DFT results

Task: estimate the QSGW result for w-boron nitride (under uniaxial strain of -1.5% in the [112̄0] direction).
Answer: theoretical band gap 7.13 eV
Measurements on unstrained BN (h-BN, P63/mmc) find a band gap of 5.97 eV (approximate).

Q: What does HSE12 give for YScB₄ in No. 191?
A: The theoretical band gap is 0.00 eV.

Task: estimate the SCAN0 result for AuCuGa₂O₄ in No. 187.
Answer: theoretical band gap 2.40 eV

Q: What does HSE06 hybrid DFT give for MgZn₂S₃ in No. 186?
A: The theoretical band gap is 3.60 eV.

Task: estimate the TASK result for In₆PSb₅ in No. 156.
Answer: theoretical band gap 0.00 eV

Task: estimate the HSE06 hybrid DFT result for SrCaPI in No. 160.
Answer: theoretical band gap 2.42 eV

Q: What does r2SCAN meta-GGA give for ZrTiMoCu in No. 216?
A: The theoretical band gap is 0.00 eV.

Task: estimate the HSE06 hybrid DFT result for hexagonal gallium sesquisulfide (-1% equibiaxial strain in (0001)).
Answer: theoretical band gap 2.95 eV
As measured, unstrained Ga2S3 (Cc) has a band gap of 2.8 eV.

Task: estimate the HSE06 hybrid DFT result for Hf3NbC2Si2 in P3m1.
Answer: theoretical band gap 0.00 eV

Task: estimate the WC result for Ba₂Cu in No. 139 (at the lattice parameters of Ba₂Ag).
Answer: theoretical band gap 0.00 eV

Task: estimate the HSE06+D3(BJ) result for TiWS2Se2 in P-3m1 (at 6 GPa).
Answer: theoretical band gap 0.00 eV

Task: estimate the GW (G₀W₀@r2SCAN) result for Al2S3 in Pbcn.
Answer: theoretical band gap 4.05 eV
Experimentally, Al2S3 (P61) has a band gap of 4.1 eV.

Q: What does HSE06 hybrid DFT give for SnSi₄ in No. 12?
A: The theoretical band gap is 0.71 eV.

Q: What does HSE06 hybrid DFT give for Pb2Cd2S3Se in R-3m (+3.6% shear strain between [1-100] and [0001])?
A: The theoretical band gap is 1.17 eV.

Task: estimate the DFT (PBEsol) result for Ba₂Zn₃Ag in No. 166.
Answer: theoretical band gap 0.00 eV

Q: What does HSE06 hybrid DFT give for MgCd₅ in No. 189?
A: The theoretical band gap is 0.00 eV.

Task: estimate the HISS result for Mg₂PbHg₃Se₃Te₃ in No. 8.
Answer: theoretical band gap 1.54 eV

Task: estimate the B3PW91 result for Be₃HgTe₄ in No. 215.
Answer: theoretical band gap 2.15 eV

Task: estimate the r2SCAN+SOC result for CsHTe₃ in No. 4.
Answer: theoretical band gap 1.17 eV

Q: What does LC-ωPBE give for Ag2CdGeS3Se in Cm?
A: The theoretical band gap is 6.21 eV.

Q: What does HSE06 hybrid DFT give for Mg3Cd2HgTe6 in P3m1?
A: The theoretical band gap is 1.34 eV.

Q: What does HSE06 hybrid DFT give for Cu₂Ga₂S₅ in No. 164 (at the lattice parameters of Mn₂Ga₂S₅)?
A: The theoretical band gap is 0.00 eV.

Q: What does HISS+SOC give for ZnIn₆SiN₈ in No. 111?
A: The theoretical band gap is 1.61 eV.

Q: What does GAM give for Sb₂Al₃P₅ in No. 119 (P = 3 GPa)?
A: The theoretical band gap is 0.00 eV.

Q: What does HSE06 hybrid DFT give for SnHgS₂ in No. 156 (remark: doubtful: it relaxed to a cell whose proportions differ from the given one's by over 8%)?
A: The theoretical band gap is 0.55 eV.

Q: What does r2SCAN meta-GGA give for CoPt₂NiSi₂ in No. 160 (+1.5% equibiaxial strain in (0001))?
A: The theoretical band gap is 0.00 eV.

Q: What does B1WC give for SiGe in No. 166 (-0.75% equibiaxial strain in (0001))?
A: The theoretical band gap is 1.03 eV.
Experimentally, Si0.5Ge0.5 (alloy, amorphous) has an optical gap of 1.45 eV (film, hydrogenated a-Si,Ge:H, about 50 at.% Ge, glow discharge, Tauc plot).

Q: What does HSE12s+SOC give for RbTlO in No. 160?
A: The theoretical band gap is 1.87 eV.

Q: What does r2SCAN meta-GGA give for CaZn in No. 123 (at the lattice parameters of EuZn)?
A: The theoretical band gap is 0.00 eV.

Task: estimate the HSE06 hybrid DFT result for Y₆C₃Se₂S in No. 12 (+0.5% equibiaxial strain in (001)).
Answer: theoretical band gap 0.45 eV

Q: What does TM give for In₃P₂As in No. 44?
A: The theoretical band gap is 0.47 eV.

Task: estimate the mBEEF result for YScGe₂O₇ in No. 5.
Answer: theoretical band gap 4.97 eV